First-principles data

PET-OMat-S (machine-learned potential) gives Ta2NbCrP4 (Pmn21) (2 + 2 superlattice) a Voigt–Reuss–Hill shear modulus of 101.3 GPa, an aggregate Young's modulus Y (VRH) of 256.2 GPa, an isotropic Poisson ratio (VRH) of 0.264, a speed of sound (longitudinal, polycrystalline) of 6.066 km/s, a S-wave velocity of the polycrystalline material of 3.434 km/s and a θD^el of 458.7 K. MACE-MPA-0 (machine-learned potential) predicts that Na4SiGeO6 (Cm, monoclinic) (1/1 SL) has a Voigt–Reuss–Hill shear modulus of 30.71 GPa, an aggregate Young's modulus Y (VRH) of 78.40 GPa, a maximum phonon frequency at Γ (simulation cell) of 950.9 cm⁻¹, an isotropic Poisson ratio (VRH) of 0.277, a speed of sound (longitudinal, polycrystalline) of 5.885 km/s and a S-wave velocity of the polycrystalline material of 3.271 km/s. PET-MAD-S 1.6 (machine-learned potential) gives Mo6IrPt (P-4m2, tetragonal) (2/2 SL) a Voigt–Reuss–Hill shear modulus of 77.66 GPa, an aggregate Young's modulus Y (VRH) of 207.8 GPa, an isotropic Poisson ratio (VRH) of 0.338, a speed of sound (longitudinal, polycrystalline) of 4.945 km/s, a S-wave velocity of the polycrystalline material of 2.446 km/s and a θD^el of 328.6 K. PET-MAD-S 1.6 (machine-learned potential) gives Li2Ag3Au3 (P-3m1, trigonal) (2/2 SL) a Voigt–Reuss–Hill shear modulus of 22.25 GPa, an aggregate Young's modulus Y (VRH) of 61.34 GPa, an isotropic Poisson ratio (VRH) of 0.379, a speed of sound (longitudinal, polycrystalline) of 3.128 km/s, a S-wave velocity of the polycrystalline material of 1.382 km/s and a θD^el of 182.3 K. PET-OMat-S (machine-learned potential) gives MnCoNi (I4mm, tetragonal) a Voigt–Reuss–Hill shear modulus of 108.2 GPa, an aggregate Young's modulus Y (VRH) of 235.3 GPa, a second-order elastic constant C11 of 264.9 GPa, a second-order elastic constant C12 of -54.34 GPa, a second-order elastic constant C13 of 62.72 GPa and a second-order elastic constant C33 of 188.3 GPa. PET-MAD-S 1.6 (machine-learned potential) gives Al2Ga2SbAs3 (P3m1, trigonal) (2/2 SL) a Voigt–Reuss–Hill shear modulus of 37.04 GPa, an aggregate Young's modulus Y (VRH) of 92.85 GPa, a second-order elastic constant C11 of 115.4 GPa, a second-order elastic constant C12 of 42.16 GPa, a second-order elastic constant C13 of 27.92 GPa and a second-order elastic constant C33 of 138.5 GPa. SevenNet-l3i5+D3(BJ) (machine-learned potential) gives Zr2SSe3 (P3m1) a Voigt–Reuss–Hill shear modulus of 21.93 GPa, an aggregate Young's modulus Y (VRH) of 55.73 GPa, a second-order elastic constant C11 of 101.3 GPa, a second-order elastic constant C12 of 30.67 GPa, a second-order elastic constant C13 of 18.23 GPa and a second-order elastic constant C33 of 51.31 GPa. SevenNet-0 (machine-learned potential) gives Cd2ZnS2Te (Imm2) a Voigt–Reuss–Hill shear modulus of 13.60 GPa, an aggregate Young's modulus Y (VRH) of 37.21 GPa, an isotropic Poisson ratio (VRH) of 0.368, a speed of sound (longitudinal, polycrystalline) of 3.642 km/s, a S-wave velocity of the polycrystalline material of 1.664 km/s and a θD^el of 185.8 K. MEAM (force field) predicts that FeCo2Mn (P4/mmm, tetragonal) has a Voigt–Reuss–Hill shear modulus of 65.49 GPa, an aggregate Young's modulus Y (VRH) of 176.8 GPa, a second-order elastic constant C11 of 250.7 GPa, a second-order elastic constant C12 of 147.4 GPa, a second-order elastic constant C13 of 182.9 GPa and a second-order elastic constant C33 of 247.1 GPa. MACE-MPA-0 (machine-learned potential) predicts that PdAuBi8 (C222, orthorhombic) has a Voigt–Reuss–Hill shear modulus of 8.81 GPa, an aggregate Young's modulus Y (VRH) of 25.07 GPa, a maximum phonon frequency at Γ (simulation cell) of 104.8 cm⁻¹, an isotropic Poisson ratio (VRH) of 0.423, a speed of sound (longitudinal, polycrystalline) of 2.437 km/s and a S-wave velocity of the polycrystalline material of 0.892 km/s. SevenNet-l3i5 (machine-learned potential) gives Al2AsP (R3m) a Voigt–Reuss–Hill shear modulus of 35.63 GPa, an aggregate Young's modulus Y (VRH) of 92.68 GPa, a second-order elastic constant C11 of 137.1 GPa, a second-order elastic constant C12 of 56.75 GPa, a second-order elastic constant C13 of 43.53 GPa and a second-order elastic constant C33 of 136.1 GPa. MACE-MPA-0+D3(BJ) (machine-learned potential) predicts that Cd2Zn2Se2TeS (P3m1, trigonal) (1/1 SL) has a Voigt–Reuss–Hill shear modulus of 16.61 GPa, an aggregate Young's modulus Y (VRH) of 44.96 GPa, a second-order elastic constant C11 of 70.87 GPa, a second-order elastic constant C12 of 41.75 GPa, a second-order elastic constant C13 of 34.75 GPa and a second-order elastic constant C33 of 98.99 GPa.